| formula | symmetry | method | mean distance from the Pb site to its 4 nearest neighbours [Å] |
|---|---|---|---|
| PbSi7 | Pm, no. 6 | PBE | 2.624 |